Relaxed structures from a DFT study of interstitial H near the interface of HfO2 on Ge(001)

They can include metastable forms and reference structures, such as a clean host or a free molecule. Learned potentials proposed many of the starting structures, and made any amorphous part.

A periodic cell (Ge88H5Hf37O86, charge -1), relaxed in r2SCAN:
216
Lattice="11.3521 0 0 0 11.3521 0 -0.0988 -0.4446 27.7928" pbc="T T T"
Ge 11.037 8.873 0.446
Ge 0.545 2.471 0.495
Ge 3.432 5.085 0.578
Ge 7.557 6.124 0.598
Ge 6.003 8.091 0.64
Ge 2.76 0.04 0.654
Ge 8.725 0.107 0.665
Ge 5.211 3.318 0.689
Ge 9.735 7.081 1.583
Ge 7.037 9.993 1.784
Ge 1.553 4.213 1.903
Ge 4.223 7.024 1.923
Ge 4.234 1.478 1.96
Ge 10.12 1.522 2.01
Ge 1.295 9.957 1.969
Ge 6.969 4.282 2.062
Ge 11.283 5.691 3.087
Ge 8.474 8.521 3.218
Ge 5.658 0.02 3.278
Ge 8.533 2.886 3.328
Ge 2.748 8.465 3.271
Ge -0.011 -0.002 3.48
Ge 2.794 2.779 3.45
Ge 5.576 5.676 3.503
Ge 7.098 1.401 4.709
Ge 9.944 4.328 4.708
Ge 1.331 7.034 4.663
Ge 4.22 9.915 4.685
Ge 7.07 7.145 4.751
Ge 9.857 9.881 4.751
Ge 1.404 1.405 4.883
Ge 4.189 4.211 4.852
Ge 11.303 8.454 6.125
Ge 2.848 -0.048 6.203
Ge 8.464 -0.027 6.154
Ge 5.677 2.796 6.168
Ge 11.308 2.869 6.194
Ge 2.738 5.649 6.157
Ge 8.496 5.714 6.152
Ge 5.632 8.527 6.163
Ge 4.185 7.07 7.545
Ge 4.279 1.383 7.615
Ge 9.874 1.402 7.57
Ge 7.08 4.244 7.558
Ge 1.381 4.263 7.634
Ge 9.912 7.086 7.616
Ge 1.38 9.864 7.554
Ge 7.061 9.928 7.602
Ge 11.307 -0.054 8.951
Ge 5.675 -0.033 9.05
Ge 2.838 2.821 9.001
Ge 8.484 2.836 8.998
Ge 5.614 5.643 8.955
Ge 11.31 5.662 9.046
Ge 2.769 8.448 8.994
Ge 8.504 8.528 9.027
Ge 1.382 1.363 10.332
Ge 7.047 7.062 10.345
Ge 7.106 1.408 10.443
Ge 9.929 4.206 10.442
Ge 4.205 9.859 10.375
Ge 4.231 4.25 10.459
Ge 1.348 7.086 10.487
Ge 9.938 9.935 10.497
Ge 2.765 -0.068 11.731
Ge 0.013 2.726 11.817
Ge 5.666 2.794 11.85
Ge 8.483 5.684 11.762
Ge 5.615 8.431 11.772
Ge 8.578 0.072 11.914
Ge 2.72 5.612 11.879
Ge -0.017 8.517 11.99
Ge 4.122 1.364 13.132
Ge 7.043 9.951 13.098
Ge 7.251 4.122 13.194
Ge 4.173 7.019 13.232
Ge 1.308 4.171 13.304
Ge 9.873 7.02 13.327
Ge 1.461 9.989 13.372
Ge 10.061 1.397 13.456
Ge 5.841 5.674 14.332
Ge 5.484 -0.132 14.445
Ge 10.809 5.14 14.54
Ge 8.178 8.36 14.532
Ge 2.654 2.594 14.641
Ge 9.125 3.332 14.648
Ge 3.18 8.78 14.617
O 6.741 7.246 14.741
Ge 0.308 0.175 14.984
O 4.404 10.011 15.259
H 6.266 0.597 15.552
O 1.569 1.406 15.601
O 3.834 3.129 15.763
H 11.259 5.432 15.958
O 5.792 5.26 16.053
O 2.597 8.474 16.213
O 2.983 5.691 16.267
O 8.089 8.769 16.258
O 8.778 3.016 16.361
O 10.905 10.901 16.427
O 8.441 5.911 16.701
Hf 6.592 7.111 16.899
O 0.011 7.964 17.075
O 4.914 7.979 17.292
O 4.278 0.602 17.386
Hf 4.048 4.425 17.373
Hf 1.861 6.92 17.41
O 8.122 0.532 17.497
O 5.845 3.006 17.459
Hf 7.539 4.168 17.533
O 2.094 10.592 17.533
Hf 4.068 9.774 17.57
O 6.137 10.286 17.844
Hf 6.197 1.079 17.949
Hf 2.371 1.211 17.878
O 2.277 3.267 17.874
O 0.286 5.664 17.891
Hf 0.27 9.748 18.096
Hf 8.175 9.866 18.088
Hf 9.847 6.771 18.203
O 5.912 5.582 18.402
Hf 9.73 1.584 18.532
O 7.636 7.701 18.546
O 0.465 1.2 18.657
O 2.863 5.615 18.785
O 10.496 3.525 18.916
O 1.932 8.309 18.909
O 9.852 8.702 18.893
O 8.05 2.71 19.025
O 8.396 5.235 19.024
O 9.821 10.966 19.01
Hf 1.005 4.214 19.136
O 4.047 9.853 19.613
O 4.237 3.654 19.79
O 5.756 0.842 19.859
O 2.826 1.028 19.854
Hf 6.846 6.414 19.976
O 7.642 10.073 20.035
O 10.274 6.306 20.116
O 0.726 10.244 20.05
Hf 9.161 3.993 20.509
O 5.954 8.091 20.581
O 10.088 1.662 20.683
O 1.263 2.884 20.725
Hf 3.453 5.376 20.749
Hf 0.899 0.861 20.829
Hf 4.429 2.007 20.844
Hf 2.429 9.072 20.767
Hf 5.744 10.167 20.758
O 1.335 5.405 20.87
Hf 9.45 10.141 20.95
O 3.35 7.291 21.317
O 7.884 5.372 21.378
O 5.391 5.711 21.466
O 10.539 4.386 21.928
Hf 10.968 6.629 21.942
O 9.406 8.384 21.916
O 8.159 2.974 22.098
O 0.845 8.313 22.108
O 4.112 9.463 22.121
O 1.962 10.815 22.117
O 8.278 -0.011 22.22
O 10.797 -0.277 22.254
O 5.42 0.222 22.304
O 5.398 3.013 22.378
O 3.113 4.288 22.417
O 3.253 1.664 22.466
Hf 1.072 3.918 22.501
Hf 5.123 7.656 22.456
Hf 9.577 1.635 22.722
O 6.695 9.163 22.747
Hf 6.735 4.428 22.761
O 0.367 1.972 23.093
Hf 3.625 -0.2 23.383
O 6.796 6.628 23.407
O 0.891 5.792 23.458
O 9.626 6.376 23.487
Hf 0.593 9.817 23.463
Hf 8.349 8.05 23.704
Hf 6.811 -0.268 23.813
Hf 3.9 3.091 23.874
O 9.666 3.069 24.431
O 5.037 4.644 24.437
O 4.567 7.404 24.39
O 10.306 9.008 24.444
O 2.389 9.792 24.424
O 8.832 0.719 24.488
O 1.867 3.631 24.523
O 6.422 1.59 24.723
O 7.517 4.303 24.651
O 4.992 10.34 24.689
O 2.995 1.316 24.889
O 0.091 -0.048 25.017
O 7.895 9.679 24.964
Hf 1.051 1.764 25.087
Hf 9.399 5.204 25.099
Hf 1.538 5.696 25.39
Hf 6.072 6.16 25.35
Hf 8.074 2.367 25.52
O 8.135 6.78 25.553
Hf 9.616 10.54 25.588
Hf 3.723 8.803 25.654
O 2.221 7.469 25.851
O 11.09 5.558 26.1
O -0.011 2.531 26.669
O 2.825 4.805 26.722
O 5.378 7.717 26.724
O 8.451 0.59 26.941
O 8.867 3.831 26.892
H 0.249 8.079 26.911
O 6.44 5.118 27.048
H 5.539 2.393 27.084
H 9.778 3.54 27.092
O 3.469 9.904 27.328
O 1.572 0.78 27.596
O 9.807 9.809 27.596

A periodic cell (Ge88H5Hf37O86, charge -1), relaxed in r2SCAN:
216
Lattice="11.3521 0 0 0 11.3521 0 -0.0988 -0.4446 27.7928" pbc="T T T"
Ge 7.818 5.572 0.272
Ge 10.948 8.84 0.45
Ge 6.267 7.934 0.481
Ge 2.667 0.092 0.595
Ge 0.541 2.574 0.602
Ge 3.497 5.12 0.593
Ge 8.68 0.115 0.689
Ge 5.174 3.267 0.715
Ge 9.636 7.018 1.558
Ge 6.951 9.978 1.726
Ge 4.36 7.092 1.836
Ge 1.264 9.939 1.915
Ge 4.168 1.455 1.966
Ge 10.107 1.516 2.014
Ge 1.6 4.303 1.953
Ge 6.963 4.201 2.069
Ge 11.276 5.738 3.097
Ge 2.79 8.463 3.2
Ge 8.421 8.524 3.169
Ge 5.643 0.027 3.263
Ge 8.54 2.862 3.359
Ge 5.62 5.7 3.445
Ge 0.001 -0.012 3.462
Ge 2.792 2.794 3.467
Ge 1.366 7.056 4.642
Ge 7.085 1.386 4.718
Ge 9.961 4.332 4.705
Ge 7.084 7.144 4.746
Ge 4.217 9.914 4.665
Ge 9.848 9.859 4.708
Ge 4.235 4.232 4.819
Ge 1.401 1.4 4.882
Ge 8.467 -0.05 6.139
Ge 2.768 5.658 6.132
Ge 8.508 5.714 6.148
Ge 5.628 8.52 6.148
Ge 11.317 8.464 6.1
Ge 2.854 -0.052 6.195
Ge 5.689 2.809 6.167
Ge 11.306 2.863 6.194
Ge 4.194 7.068 7.546
Ge 1.379 9.868 7.548
Ge 4.285 1.386 7.602
Ge 9.871 1.392 7.562
Ge 1.402 4.263 7.61
Ge 7.089 4.25 7.561
Ge 9.928 7.092 7.601
Ge 7.065 9.914 7.592
Ge 11.308 -0.054 8.95
Ge 5.683 -0.035 9.035
Ge 2.844 2.82 8.993
Ge 8.488 2.831 8.995
Ge 5.622 5.645 8.96
Ge -0.028 5.66 9.027
Ge 2.77 8.447 8.987
Ge 8.51 8.52 9.023
Ge 1.386 1.363 10.329
Ge 7.108 1.404 10.439
Ge 9.94 4.206 10.431
Ge 7.056 7.055 10.353
Ge 4.212 9.858 10.364
Ge 4.238 4.245 10.458
Ge 1.351 7.08 10.48
Ge 9.94 9.931 10.495
Ge 2.775 -0.069 11.725
Ge 0.015 2.726 11.814
Ge 8.495 5.677 11.768
Ge 5.617 8.429 11.768
Ge 8.577 0.068 11.912
Ge 5.674 2.788 11.853
Ge 2.723 5.606 11.875
Ge -0.015 8.508 11.985
Ge 4.128 1.359 13.138
Ge 7.043 9.945 13.098
Ge 7.263 4.111 13.203
Ge 4.174 7.012 13.229
Ge 1.311 4.168 13.305
Ge 9.878 7.017 13.338
Ge 1.471 9.978 13.356
Ge 10.06 1.396 13.452
Ge 5.843 5.665 14.329
Ge 5.475 -0.153 14.45
Ge 10.816 5.136 14.548
Ge 8.177 8.36 14.541
Ge 2.653 2.586 14.644
Ge 3.17 8.761 14.625
Ge 9.134 3.322 14.671
O 6.744 7.235 14.745
Ge 0.308 0.158 14.956
O 4.397 9.989 15.269
H 6.262 0.557 15.569
O 1.565 1.389 15.598
O 3.809 3.106 15.802
H 11.266 5.43 15.965
O 5.774 5.253 16.054
O 2.569 8.469 16.223
O 2.954 5.682 16.287
O 8.056 8.777 16.269
O 8.794 3.008 16.394
O 10.907 10.864 16.388
O 8.431 5.904 16.718
Hf 6.58 7.102 16.895
O -0.037 7.949 17.087
O 4.902 7.972 17.285
O 4.246 0.565 17.358
Hf 4.029 4.423 17.39
Hf 1.828 6.911 17.421
O 8.069 0.53 17.511
O 5.839 2.999 17.473
Hf 7.534 4.158 17.549
Hf 4.029 9.755 17.579
O 2.06 10.575 17.571
Hf 2.337 1.207 17.847
Hf 6.15 1.062 17.927
O 2.252 3.265 17.896
O 0.262 5.656 17.93
O 6.103 10.257 17.958
Hf 0.225 9.738 18.086
Hf 8.146 9.85 18.115
Hf 9.827 6.758 18.24
O 5.897 5.575 18.405
Hf 9.702 1.584 18.546
O 7.624 7.7 18.547
O 0.445 1.191 18.648
O 2.84 5.624 18.801
O 1.885 8.303 18.923
O 9.813 10.936 18.917
O 10.494 3.509 18.962
O 8.379 5.244 19.034
O 9.844 8.669 18.97
O 8.061 2.733 19.065
Hf 0.998 4.208 19.168
O 4 9.846 19.614
O 5.732 0.86 19.843
O 2.804 1.028 19.83
O 4.21 3.666 19.77
Hf 6.827 6.415 19.974
O 7.684 10.09 20.079
O 0.604 10.216 20.087
O 10.253 6.227 20.166
Hf 9.172 4.036 20.532
O 5.944 8.1 20.559
O 10.098 1.546 20.692
Hf 5.745 10.168 20.708
Hf 0.893 0.838 20.816
Hf 4.403 2.014 20.82
O 1.232 2.864 20.759
Hf 3.443 5.38 20.761
Hf 2.406 9.055 20.773
O 1.33 5.392 20.903
Hf 9.534 10.143 20.928
O 3.339 7.295 21.317
O 7.876 5.392 21.39
O 5.383 5.718 21.463
O 9.434 8.402 21.938
O 10.541 4.357 21.996
Hf 10.981 6.609 21.979
O 8.191 2.984 22.115
O 0.846 8.296 22.142
O 4.123 9.462 22.096
O 1.963 10.792 22.089
O 10.814 -0.278 22.322
O 8.316 -0.008 22.252
O 5.442 0.211 22.278
O 5.413 2.997 22.341
O 3.121 4.247 22.401
O 3.257 1.639 22.457
Hf 1.083 3.893 22.54
Hf 5.132 7.67 22.451
O 6.707 9.166 22.743
Hf 9.575 1.623 22.757
Hf 6.724 4.431 22.751
O 0.365 1.975 23.193
Hf 3.645 -0.234 23.343
O 6.796 6.652 23.4
O 0.922 5.777 23.483
O 9.649 6.39 23.535
Hf 0.589 9.802 23.49
Hf 8.353 8.063 23.709
Hf 6.83 -0.26 23.79
Hf 3.944 3.059 23.857
O 5.025 4.648 24.377
O 4.509 7.375 24.351
O 2.399 9.787 24.404
O 8.818 0.755 24.526
O 1.926 3.601 24.548
O 10.31 9.021 24.485
O 9.627 3.102 24.554
O 7.482 4.332 24.634
O 6.413 1.622 24.712
O 5.003 10.326 24.665
O 3.047 1.276 24.881
O 7.896 9.692 24.961
O 0.1 -0.032 25.087
Hf 1.147 1.715 25.124
Hf 9.374 5.178 25.119
Hf 6.033 6.173 25.327
Hf 1.609 5.686 25.398
Hf 8.016 2.403 25.591
O 8.106 6.76 25.576
Hf 9.6 10.562 25.612
Hf 3.739 8.812 25.657
O 2.221 7.472 25.879
O 11.156 5.301 26.115
H 11.236 3.744 26.595
O 0.085 2.757 26.705
O 2.852 4.795 26.736
O 5.399 7.769 26.655
O 8.651 4.026 26.941
H 0.148 8.055 26.903
O 8.438 0.638 26.97
H 5.542 2.359 27.112
O 6.204 5.168 27.078
O 3.383 10.008 27.233
O 1.5 0.912 27.532
O 9.762 9.821 27.601

A periodic cell (Ge88H5Hf37O86, charge +1), relaxed in r2SCAN:
216
Lattice="11.3521 0 0 0 11.3521 0 -0.0988 -0.4446 27.7928" pbc="T T T"
Ge 0.389 2.493 0.428
Ge 3.665 5.149 0.377
Ge 5.957 8.053 0.444
Ge 11.066 8.828 0.387
Ge 8.182 5.54 0.492
Ge 8.778 0.042 0.644
Ge 2.676 0.059 0.562
Ge 5.209 3.16 0.627
Ge 9.825 7.057 1.641
H 2.537 5.01 1.732
Ge 7.123 9.864 1.714
Ge 4.179 1.38 1.938
Ge 4.302 7.013 1.897
Ge 1.291 9.921 1.917
Ge 6.975 4.114 2.017
Ge 10.121 1.449 2.051
Ge 1.333 4.008 2.115
Ge 11.218 5.648 3.211
Ge 2.749 8.425 3.221
Ge 8.488 8.434 3.228
Ge 5.663 11.242 3.2
Ge 8.502 2.758 3.355
Ge 5.641 5.607 3.419
Ge 2.793 2.643 3.51
Ge 0.009 11.269 3.483
Ge 7.078 1.269 4.694
Ge 9.876 4.234 4.746
Ge 1.36 6.987 4.662
Ge 7.08 7.063 4.746
Ge 4.223 9.839 4.66
Ge 9.868 9.815 4.746
Ge 4.217 4.162 4.796
Ge 1.395 1.288 4.928
Ge 5.675 2.717 6.13
Ge 2.772 5.594 6.133
Ge 11.318 8.397 6.12
Ge 5.633 8.455 6.141
Ge 11.3 2.794 6.194
Ge 8.475 5.641 6.179
Ge 2.859 11.208 6.218
Ge 8.467 11.244 6.154
Ge 4.19 7.018 7.543
Ge 4.28 1.323 7.595
Ge 9.87 1.336 7.573
Ge 1.395 4.202 7.597
Ge 7.063 4.166 7.555
Ge 9.918 7.023 7.603
Ge 1.381 9.79 7.568
Ge 7.062 9.854 7.586
Ge 5.611 5.582 8.943
Ge 5.678 -0.091 9.022
Ge 11.314 -0.111 8.95
Ge 2.838 2.765 8.979
Ge 8.487 2.783 8.995
Ge -0.021 5.604 9.016
Ge 2.775 8.392 9.005
Ge 8.509 8.469 9.008
Ge 1.39 1.314 10.325
Ge 7.05 7.01 10.323
Ge 7.096 1.354 10.415
Ge 4.219 4.203 10.439
Ge 9.948 4.164 10.423
Ge 4.208 9.826 10.37
Ge 1.346 7.024 10.478
Ge 9.934 9.877 10.48
Ge 2.786 -0.086 11.743
Ge 8.516 5.666 11.734
Ge 5.612 8.38 11.748
Ge 0.022 2.679 11.805
Ge 5.665 2.756 11.815
Ge 8.566 0.025 11.873
Ge 2.724 5.566 11.873
Ge -0.015 8.462 11.969
Ge 7.271 4.088 13.117
Ge 7.035 9.909 13.053
Ge 4.144 1.364 13.157
Ge 4.178 6.974 13.226
Ge 1.309 4.138 13.3
Ge 9.879 6.995 13.341
Ge 1.467 9.929 13.333
Ge 10.037 1.342 13.407
Ge 5.885 5.635 14.28
Ge 5.497 -0.173 14.422
Ge 10.798 5.093 14.532
Ge 8.175 8.363 14.522
Ge 9.109 3.288 14.586
Ge 3.174 8.738 14.617
Ge 2.612 2.547 14.673
O 6.745 7.224 14.674
Ge 0.259 0.09 14.902
O 4.368 10.009 15.219
O 1.474 1.347 15.523
H 6.308 0.485 15.552
O 5.839 5.192 15.994
H 11.249 5.342 15.959
O 3.534 2.862 16.102
O 2.568 8.468 16.216
O 7.974 8.818 16.229
O 8.7 3.004 16.291
O 2.995 5.646 16.341
O 10.868 10.812 16.335
O 8.45 5.94 16.632
Hf 6.555 7.114 16.828
O -0.012 7.921 17.003
O 4.939 8.072 17.169
O 4.308 0.547 17.329
Hf 7.476 4.18 17.434
Hf 1.816 6.91 17.413
O 8.055 0.496 17.47
O 5.761 3.032 17.491
Hf 3.968 4.41 17.527
Hf 3.998 9.815 17.542
O 2.061 10.651 17.528
Hf 2.409 1.314 17.719
O 0.245 5.645 17.879
Hf 6.189 1.115 17.96
Hf 0.226 9.72 18.032
O 2.19 3.335 18.099
Hf 8.144 9.823 18.135
Hf 9.814 6.729 18.15
O 6.08 10.283 18.199
O 5.812 5.625 18.337
Hf 9.714 1.551 18.478
O 7.581 7.714 18.493
O 0.484 1.199 18.571
O 9.833 8.623 18.831
O 9.833 10.901 18.831
O 8.023 2.711 18.943
O 10.455 3.472 18.932
O 8.307 5.257 18.925
O 2.787 5.677 18.882
O 1.838 8.329 18.885
Hf 0.891 4.293 19.27
O 3.923 9.888 19.558
O 2.871 1.132 19.759
O 5.734 0.983 19.86
O 4.239 3.756 19.882
Hf 6.764 6.449 19.897
O 10.245 6.124 20.126
O 0.559 10.22 20.056
O 7.73 10.184 20.118
Hf 9.074 4.04 20.416
O 5.944 8.17 20.488
Hf 5.718 10.248 20.545
O 10.065 1.389 20.591
Hf 0.973 0.87 20.651
Hf 2.397 9.098 20.735
O 1.24 2.891 20.807
Hf 3.394 5.429 20.844
Hf 4.412 2.089 20.916
Hf 9.568 10.379 20.931
O 1.246 5.452 21.003
O 7.872 5.474 21.287
O 3.34 7.36 21.306
O 5.369 5.778 21.441
O 10.446 3.987 21.895
Hf 10.954 6.728 21.909
O 9.52 8.564 21.884
O 8.051 3.021 21.977
O 4.163 9.558 22.021
O 1.996 10.844 21.985
O 0.877 8.308 22.106
O 5.406 0.336 22.216
O 10.876 -0.143 22.349
O 8.347 0.148 22.346
Hf 5.15 7.765 22.373
O 3.194 1.763 22.49
O 5.327 3.185 22.561
Hf 1.007 3.904 22.6
O 3.043 4.429 22.567
Hf 9.637 1.829 22.704
Hf 6.807 4.505 22.692
O 6.737 9.214 22.713
Hf 3.629 -0.124 23.285
O 9.511 6.428 23.341
O 0.324 2.057 23.35
O 6.738 6.691 23.351
Hf 0.586 9.863 23.417
O 0.64 5.744 23.511
Hf 8.364 8.196 23.626
Hf 6.789 -0.204 23.713
Hf 3.837 3.232 24.017
O 4.566 7.463 24.299
O 2.422 9.828 24.282
O 9.474 3.402 24.379
O 10.324 9.04 24.418
O 9.311 0.968 24.601
O 4.983 10.416 24.607
O 6.722 1.593 24.749
O 1.826 3.693 24.656
O 7.287 4.559 24.674
O 3.081 1.405 24.923
O 7.968 9.882 24.876
Hf 9.309 5.379 25.042
O 0.297 -0.159 25.112
O 4.722 4.716 25.068
Hf 1.103 1.718 25.192
Hf 6.036 6.29 25.264
Hf 1.397 5.707 25.426
O 8.09 6.997 25.454
Hf 3.669 8.859 25.535
Hf 8.26 2.398 25.625
Hf 9.718 10.611 25.561
O 2.227 7.449 25.759
O 10.941 5.752 26.123
O 11.136 2.469 26.611
O 5.271 7.855 26.612
O 8.585 4.123 26.907
H 0.284 8.033 26.862
O 8.516 0.597 26.979
H 5.563 2.297 27.011
O 2.308 4.775 27.035
O 3.372 9.954 27.215
O 1.556 0.905 27.56
O 6.689 6.075 27.616
O 9.856 9.774 27.569

A periodic cell (Ge88H5Hf37O86, charge +1), relaxed in HSE06:
216
Lattice="11.3521 0 0 0 11.3521 0 -0.0988 -0.4446 27.7928" pbc="T T T"
Ge 0.447 2.509 0.531
Ge 8.153 5.528 0.508
Ge 5.88 7.976 0.487
Ge 11.046 8.81 0.451
Ge 2.688 0.062 0.59
Ge 8.758 -0.002 0.67
Ge 5.124 3.249 0.683
Ge 3.333 5.033 0.722
Ge 9.814 7.029 1.69
Ge 7.088 9.81 1.722
Ge 1.312 9.912 1.942
Ge 4.213 1.383 1.951
Ge 10.113 1.429 2.042
Ge 1.517 4.111 2.033
Ge 6.954 4.113 2.05
Ge 4.247 6.926 1.971
Ge 11.297 5.625 3.181
Ge 5.677 11.232 3.212
Ge 2.782 8.429 3.263
Ge 8.485 8.428 3.255
Ge 8.521 2.762 3.356
Ge 2.822 2.674 3.5
Ge 5.669 5.614 3.48
Ge 0.022 11.277 3.491
Ge 7.097 1.269 4.696
Ge 9.925 4.237 4.727
Ge 1.373 6.99 4.674
Ge 4.24 9.851 4.688
Ge 4.248 4.148 4.827
Ge 7.104 7.065 4.79
Ge 9.886 9.813 4.754
Ge 1.42 1.314 4.918
Ge 2.789 5.592 6.14
Ge -0.02 8.393 6.133
Ge 5.703 2.706 6.153
Ge 11.317 2.796 6.198
Ge 8.519 5.634 6.183
Ge 5.646 8.46 6.166
Ge 2.873 11.227 6.224
Ge 8.484 11.245 6.159
Ge 4.297 1.322 7.614
Ge 9.888 1.336 7.578
Ge 1.413 4.2 7.604
Ge 7.096 4.161 7.559
Ge 4.204 7.015 7.555
Ge 9.941 7.021 7.62
Ge 1.399 9.795 7.57
Ge 7.08 9.858 7.598
Ge 5.632 5.575 8.944
Ge -0.024 -0.113 8.955
Ge 5.694 -0.095 9.037
Ge 2.852 2.764 8.989
Ge 8.508 2.779 9.006
Ge 0.002 5.599 9.027
Ge 2.789 8.393 9.011
Ge 8.524 8.468 9.015
Ge 1.404 1.31 10.332
Ge 7.063 7.007 10.325
Ge 7.112 1.351 10.424
Ge 4.236 4.202 10.444
Ge 9.969 4.161 10.432
Ge 4.225 9.821 10.382
Ge 1.365 7.021 10.486
Ge 9.949 9.874 10.486
Ge 8.534 5.667 11.732
Ge 2.799 -0.092 11.751
Ge 0.033 2.67 11.815
Ge 5.677 2.752 11.818
Ge 5.626 8.37 11.756
Ge 8.579 0.021 11.88
Ge 2.744 5.562 11.883
Ge -0.002 8.457 11.969
Ge 7.285 4.087 13.105
Ge 7.049 9.901 13.058
Ge 4.158 1.36 13.165
Ge 4.196 6.968 13.239
Ge 1.323 4.128 13.304
Ge 9.891 6.995 13.341
Ge 1.477 9.916 13.333
Ge 10.044 1.338 13.416
Ge 5.914 5.634 14.287
Ge 5.499 -0.194 14.424
Ge 10.804 5.083 14.526
Ge 8.19 8.36 14.531
Ge 9.104 3.286 14.583
Ge 3.176 8.722 14.63
Ge 2.612 2.529 14.68
O 6.774 7.216 14.683
Ge 0.262 0.067 14.896
O 4.363 9.998 15.216
O 1.474 1.323 15.513
H 6.316 0.458 15.556
O 5.872 5.19 15.997
H 11.252 5.337 15.953
O 3.488 2.832 16.142
O 2.58 8.447 16.233
O 7.988 8.811 16.237
O 8.666 3.021 16.279
O 10.891 10.761 16.321
O 2.998 5.624 16.381
O 8.46 5.942 16.668
Hf 6.57 7.112 16.83
O 0 7.89 17.016
O 4.962 8.08 17.165
O 4.306 0.532 17.324
Hf 1.812 6.892 17.431
O 8.058 0.497 17.496
O 5.756 3.026 17.505
Hf 7.47 4.182 17.451
Hf 4.001 9.806 17.539
O 2.063 10.643 17.542
Hf 3.954 4.384 17.563
Hf 2.402 1.307 17.688
Hf 6.182 1.102 17.949
O 0.242 5.627 17.921
Hf 0.227 9.695 18.032
O 2.184 3.319 18.136
Hf 8.153 9.814 18.146
Hf 9.817 6.708 18.169
O 6.084 10.283 18.218
O 5.818 5.621 18.345
Hf 9.705 1.546 18.517
O 7.575 7.714 18.508
O 0.477 1.202 18.567
O 9.833 8.611 18.808
O 9.838 10.889 18.839
O 2.769 5.664 18.914
O 1.828 8.315 18.901
O 8.027 2.724 18.965
O 10.45 3.463 18.98
O 8.309 5.257 18.952
Hf 0.887 4.274 19.301
O 3.926 9.867 19.556
O 2.866 1.127 19.744
O 5.728 0.979 19.849
O 4.23 3.766 19.881
Hf 6.763 6.449 19.9
O 0.553 10.207 20.064
O 7.742 10.184 20.129
O 10.236 6.121 20.178
Hf 9.061 4.039 20.451
O 5.951 8.167 20.507
Hf 5.726 10.244 20.531
Hf 0.984 0.852 20.619
O 10.052 1.358 20.602
Hf 2.401 9.095 20.737
O 1.23 2.869 20.848
Hf 4.406 2.085 20.886
Hf 3.388 5.433 20.863
O 1.233 5.438 21.043
Hf 9.571 10.416 20.952
O 7.841 5.462 21.306
O 3.336 7.359 21.336
O 5.36 5.787 21.461
O 10.439 3.915 21.938
Hf 10.983 6.741 21.931
O 9.543 8.589 21.914
O 8.049 3.037 22.022
O 4.171 9.559 22.015
O 2.007 10.84 21.974
O 0.891 8.322 22.137
O 5.426 0.322 22.21
O 10.9 -0.105 22.371
O 8.363 0.16 22.364
Hf 5.157 7.777 22.383
O 3.214 1.751 22.481
O 5.334 3.157 22.499
Hf 1.008 3.882 22.635
O 3.037 4.402 22.558
Hf 9.656 1.848 22.746
Hf 6.761 4.518 22.703
O 6.752 9.226 22.72
Hf 3.641 -0.129 23.266
O 9.53 6.424 23.353
O 6.755 6.721 23.364
Hf 0.598 9.889 23.435
O 0.324 2.09 23.468
O 0.633 5.725 23.563
Hf 8.38 8.208 23.625
Hf 6.806 -0.207 23.705
Hf 3.875 3.194 23.978
O 4.591 7.502 24.316
O 2.426 9.882 24.297
O 9.448 3.364 24.43
O 10.348 9.048 24.441
O 9.284 0.952 24.632
O 4.989 10.415 24.605
O 1.915 3.691 24.678
O 7.324 4.594 24.674
O 6.694 1.595 24.763
O 3.111 1.394 24.916
O 4.805 4.749 24.86
O 7.979 9.873 24.875
Hf 9.245 5.336 24.999
O 0.285 -0.131 25.157
Hf 1.158 1.712 25.274
Hf 6.04 6.319 25.275
Hf 1.6 5.707 25.392
O 8.127 6.986 25.459
Hf 3.703 8.916 25.543
Hf 9.721 10.596 25.592
Hf 8.226 2.342 25.669
O 2.213 7.51 25.653
O 11.043 5.358 26.192
H 11.079 4.456 26.59
O 5.231 7.832 26.647
O -0.055 2.644 26.71
O 8.595 4.121 26.918
H 0.234 7.953 26.921
O 8.513 0.57 27
O 2.52 4.977 26.992
H 5.485 2.419 27.055
O 3.365 9.968 27.22
O 1.541 0.886 27.583
O 6.691 6.074 27.603
O 9.848 9.744 27.589
